DFT results

With r2SCAN meta-GGA, we obtain for La$_{3}$In$_{2}$Al$_{4}$ (#12) a volume of 27.0 Å³ per atom.
Calculations on Ni$_{2}$InSn$_{2}$ (#59) with r2SCAN meta-GGA yield an interband ε2 (3 eV) of 11 and an interband ε2 (5 eV) of 8.9.
With GW (G0W0@r2SCAN), we obtain for CuScS$_{2}$ (#156) a quasiparticle weight at valence top of 0.72 and a quasiparticle weight at conduction bottom of 0.73.
With r2SCAN meta-GGA, we obtain for RbPt(PO$_{4}$)$_{2}$ (#147) a magnetisation of 0.067 T and a spin polarisation at Fermi level of -67 %.
With r2SCAN meta-GGA, we obtain for RaZrO$_{3}$ (#221) a theoretical band gap of 3.72 eV.
With r2SCAN meta-GGA, we obtain for CaMgAu$_{5}$ (#119) a resistivity times mean free path along worst axis of 15.5 ×10⁻¹⁶ Ω m².
Calculations on Ba$_{4}$Ca$_{5}$ (#139) with r2SCAN meta-GGA yield an electrons per atom (filled shells, Ba 5p) of 6.0 and a band centre from the Fermi level (filled shells, Ba 5p) of -14.57 eV.
With r2SCAN meta-GGA, we obtain for ordered Hf$_{0.75}$Zr$_{0.25}$Nb$_{2}$ (#160) a magnetic moment of 0.11 μB per atom.
Calculations on HfNbIn$_{2}$ (#123) with r2SCAN meta-GGA yield an electrons per atom (filled shells, Hf 5d) of 3.1, a band centre from the Fermi level (filled shells, Hf 5d) of -2.02 eV, an electrons per atom (filled shells, Nb 4d) of 4.4, a band centre from the Fermi level (filled shells, Nb 4d) of -1.81 eV, an electrons per atom (filled shells, In 5s) of 1.0 and a band centre from the Fermi level (filled shells, In 5s) of -6.59 eV.
With r2SCAN+rVV10, we obtain for Sr2CaN (Immm) a permittivity at 633 nm (ε1) of 1.9 and a permittivity at 633 nm (ε2) of 3.2.
Calculations on CaNiCuGa$_{2}$ (#119) with r2SCAN meta-GGA yield a mean Bader charge (Ca) of 1.42 e, a mean Bader charge (Ni) of -0.51 e, a mean Bader charge (Cu) of -0.40 e and a mean Bader charge (Ga) of -0.26 e.
With r2SCAN meta-GGA, we obtain for NbCuZnGa (#47) an interband ε2 (0.5 eV) of 22, an interband ε2 (0.75 eV) of 23, an interband ε2 (1 eV) of 22, an interband ε2 (1.25 eV) of 17, an interband ε2 (1.5 eV) of 13 and an interband ε2 (2 eV) of 12.
Calculations on La$_{2}$RhIr$_{3}$Si$_{4}$ (#115) with r2SCAN meta-GGA yield a states at the Fermi level of 0.54 per eV per atom.
Calculations on La2RhGe (Amm2) with r2SCAN meta-GGA yield a shear modulus of 16.4 GPa, a Young's modulus of 45.6 GPa, a Poisson ratio of 0.39, a density of 7.40 g/cm³, a hydrostatic bulk modulus of 65.4 GPa and a universal anisotropy index of 1.7.
With r2SCAN meta-GGA, we obtain for BaCu$_{3}$O$_{4}$ (#65) a bulk over shear modulus of 2.17, a longitudinal sound speed of 5.11 km/s, a transverse sound speed of 2.73 km/s, a mean sound speed of 3.05 km/s, a Debye temperature of 368 K and a minimum lattice thermal conductivity of 0.97 W/(m K).
Calculations on Cs$_{2}$NpO$_{2}$Cl$_{4}$ (#139) with r2SCAN+rVV10 yield an energy above hull of 14 meV/atom, a cohesive energy of 4.41 eV/atom, a density of 4.22 g/cm³ and a formation energy with spin-orbit coupling of -2.486 eV/atom. In experiments on Cs2NpO2Cl4 (C2/m), the formation enthalpy is -2056.1 kJ/mol, or -2.3678 eV/atom (298.15 K).
Calculations on CuRhSe2 (P21/m) with HSE06 hybrid DFT yield a theoretical least direct gap of 1.38 eV and a theoretical band gap with spin-orbit coupling of 0.77 eV.
With r2SCAN meta-GGA, we obtain for ZrPdAgZn (#216) an interband ε2 (3 eV) of 10 and an interband ε2 (5 eV) of 12.
With HSE06 hybrid DFT, we obtain for KCo$_{2}$F$_{6}$ (#12) a sizes of the largest moments within atomic spheres (Co) of 2.96 μB and a sizes of the largest moments within atomic spheres (F) of 0.14 μB.
With r2SCAN+rVV10, we obtain for NiPS$_{4}$ (#12) a shear modulus of 28.4 GPa, a Young's modulus of 71.0 GPa, a Poisson ratio of 0.25, a density of 3.47 g/cm³, a hydrostatic bulk modulus of 30.7 GPa and a universal anisotropy index of 8.8.
With r2SCAN+rVV10, we obtain for Cs4Rb3TlI8 (R-3m) a volume of 51.4 Å³ per atom.
Calculations on V$_{5}$Mo$_{4}$ (#139) with r2SCAN meta-GGA yield a resistivity times mean free path along worst axis of 7.10 ×10⁻¹⁶ Ω m².
With HSE06 hybrid DFT, we obtain for Pt$_{3}$Se$_{4}$ (#166) a theoretical band gap with spin-orbit coupling of 0.00 eV.
Calculations on Sc$_{3}$RuPd$_{2}$Ge$_{3}$ (#38) with r2SCAN meta-GGA yield an absorption of a small sphere in water (400 to 700 nm) of 15 μm²/μm³ and an absorption of a small sphere in water (700 to 1350 nm) of 6.1 μm²/μm³.